First-principles data

At the r²SCAN level, Y3Al3Ge2 [Cmcm] shows an imaginary part of the interband dielectric function at 3 eV of 15 and an imaginary part of the interband dielectric function at 5 eV of 8.4. At the r2SCAN+rVV10 level, InTe2Se [P21/m] shows a PDOS(E_F) of indium 5s orbitals per eV per atom of In of 0.017, a PDOS(E_F) of indium 5p orbitals per eV per atom of In of 0.017, a PDOS(E_F) of tellurium 5s orbitals per eV per atom of Te of 0.027, a PDOS(E_F) of tellurium 5p orbitals per eV per atom of Te of 0.30 and a PDOS(E_F) of selenium 4p orbitals per eV per atom of Se of 0.018. According to HSE06, CrPaSb2O8 [Cmmm] has a theoretical E_g of 0.00 eV. At the r²SCAN level, Mg8Pd2In [C2/m] shows an unscreened intraband plasma energy of 5.34 eV, a lowest unscreened intraband plasma energy over electric-field directions of 4.98 eV, a lowest bulk plasmon energy of 10.23 eV, a negative of the ratio of the real to the imaginary part of the permittivity at 633 nm of 1.7, a solar absorptance α_s (opaque) of 18 % and a luminous transmittance of a 10 nm thick film of 25 %. At the r2SCAN+rVV10 level, C9H9CuNO2S [P-1] shows an incompressibility of 14 GPa. According to r²SCAN, Sr3Pt2Cu4 [C2/m] has an elastic stiffness constant C44 of 28.7 GPa, an elastic stiffness constant C55 of 29.7 GPa, an elastic stiffness constant C66 of 28.8 GPa, an elastic stiffness constant C15 of -11.8 GPa, an elastic stiffness constant C25 of -11.4 GPa and an elastic stiffness constant C35 of -11.7 GPa. At the r²SCAN level, CaLa2HfP4 [P2/m] shows an unscreened intraband plasma energy of 1.53 eV, a lowest unscreened intraband plasma energy over electric-field directions of 1.34 eV, a lowest bulk plasmon energy of 15.63 eV, a solar absorptance α_s (opaque) of 63 %, a luminous transmittance of a 10 nm thick film of 40 % and a width of the hyperbolic frequency range of 0.00 eV. At the r²SCAN level, Sc3InN2 [P63/mmc] shows an incompressibility of 130 GPa.